(110)-oriented rock-salt SrS surface, film thickness 4.2 Å; HSE06@PBE; computed energy gap: 3.55 eV; vs experimental value: bulk SrS (Fm-3m): band gap 4.1 eV (298 K)
Na₄H₃F in Pm3̄m; r2SCAN+D3(BJ); bulk modulus B_0: 32 GPa
(0001)-oriented hexagonal Gd₂O₃ surface, film thickness 5.8 Å; r2SCAN meta-GGA (remark: doubtful: it includes the strain energy of another functional's geometry); surface energy per unit area: 0.88 J m-2
WMoS₃Se, atomically thin sheet; DFT (PBE) (remark: doubtful); E_vac − E_CBM: 4.21 eV
SnSi₂Ge₃ in P3m1; PET-OMAD-S (machine-learned potential); Voigt–Reuss–Hill shear modulus: 32.15 GPa; Young's modulus (Voigt–Reuss–Hill average): 82.62 GPa; elastic tensor component C11: 112.0 GPa; elastic tensor component C12: 41.06 GPa; elastic tensor component C13: 36.11 GPa; elastic tensor component C33: 126.2 GPa
Ga₃Al₂P₂As₃ in R3m; PBE+D3; computed energy gap: 0.90 eV
(001)-oriented NaO₃Cl surface in P2₁/m, film thickness 18.7 Å; DFT (PBEsol); computed energy gap: 5.03 eV
Al₃N₂P in Imm2; DFT (PBE); Voigt–Reuss–Hill shear modulus: 81.36 GPa; Young's modulus (Voigt–Reuss–Hill average): 204.2 GPa; ν (Hill average): 0.255; empirically predicted hardness H_V: 12.29 GPa; v_L (polycrystal): 9.225 km s⁻¹; speed of sound (shear waves, polycrystal): 5.292 km s⁻¹
(101̄0)-oriented TaW₂ surface in P3̄m1, film thickness 3.9 Å; DFT (PBEsol); density of states within about 0.2 eV of the Fermi energy: 1.212 states/eV per atom
ordered PtSe₁.₂₅S₀.₇₅, atomically thin sheet; DFT (PBE) (remark: doubtful); E_vac − E_CBM: 4.38 eV
ordered Hf₀.₅Zr₀.₅Se₂ in P2/c, atomically thin sheet, 1 monolayer; rev-vdW-DF2; E_vac − E_CBM: 5.25 eV
Mg₃Cd₂ZnSe₆ in Cm, P_{Se} (site 5 of 6), with 16.7% phosphorus; DFT-LDA (remark: doubtful); total spin moment m_s of the cell: 0.157 Bohr magnetons; highest spin magnetic moment among all atomic sites: 0.090 Bohr magnetons
PbSnTe₂, (110) surface slab, ~10 Å thick ({100} of the parent cubic lattice), outermost Sn replaced by Pt; DFT (PBEsol); computed energy gap: 0.00 eV
GeBi₂S₂Te₂ in R3̄m; DFT-LDA; formation energy from the elements: -0.09 eV per atom
YScAlN3 in P3m1, (11-20) surface, 6.4 Å film; DFT-LDA (remark: doubtful: it includes the strain energy of another functional's geometry); surface energy per unit area: 2.24 J m-2
NaLiGe₂Si₂N₆ in Cm; DFT (PBE); static dielectric constant: 10.1
GeSb2Te4 in R3m; DFT-LDA; computed E_g (direct): 0.261 eV
Al₂Cu, (101) surface slab, ~10 Å thick, outermost Cu replaced by Ru; DFT (PBE); mean nearest-neighbour (NN) spacing: 2.477 angstrom; separation of the outermost nuclei along the surface normal: 8.408 angstrom; minimum distance d_min from a substitution site to any atom in the rest of the slab: 2.462 angstrom
LiCa₂Ag₃ in P3̄m1; PET-OMat-S (machine-learned potential); atomic volume: 23.6 Å³ per atom
WMoSe₃Te in Pmn2₁; PBE+D3(BJ); hole effective mass (harmonic mean over directions): 1.089 m0
(110)-oriented Si₂CGe surface in Pmc2₁, film thickness 15.1 Å; DFT (PBE); surface energy per unit area: 0.50 J m-2
PtNi₃Al₄ in P4/mmm; DFT (PBEsol); formation energy from the elements: -0.74 eV per atom
hexagonal La₂O₂S, neutral V_{La}, 30-atom host supercell; DFT (PBEsol); average outward breathing displacement of the defect's nearest neighbours: 0.347 angstrom; displacement d_max of the most displaced host atom: 0.361 angstrom
(112̄0)-oriented CrMoCN surface in P3m1, film thickness 8.4 Å; DFT (PBE) (remark: doubtful); work function Φ: 4.23 eV
ordered CsI₀.₂₅Br₀.₇₅ in Im3̄m; DFT (PBE); electron effective mass m*: 0.32 m0
Li₇AgAuN₃ in R3m; r2SCAN meta-GGA (remark: doubtful: it includes the strain energy of another functional's geometry); ΔH_mix relative to Li₇Ag₂N₃ (R3̄m) and Li₇Au₂N₃ (R3̄m): -2.806 meV/atom
Ti, (0001) surface slab, ~12 Å thick, outermost Ti replaced by Al; vdW-DF-cx; work function Φ: 4.60 eV
(100)-oriented FeB-type HfSi surface, film thickness 10.2 Å; DFT-LDA; work function Φ: 3.09 eV
ordered SnS₁.₇₅Te₀.₂₅ in P3m1, Al_{Sn} (site 4 of 4), with 25% aluminum; rev-vdW-DF2; density of states within about 0.4 eV of the Fermi energy: 0.326 states/eV per atom
BiSbSTe₂ in R3m, atomically thin sheet, 1 monolayer; HSE06 hybrid DFT; computed energy gap: 1.25 eV
ordered Sc₀.₅Al₀.₅N, (112̄0) surface slab, ~9 Å thick ({110} of the parent cubic lattice); HSE06 hybrid DFT; ionization potential: 4.42 eV
(112̄0)-oriented ordered MgS₀.₅Se₀.₅ surface in R3̄m, film thickness 9.4 Å; DFT-LDA; E_vac − E_CBM: 3.90 eV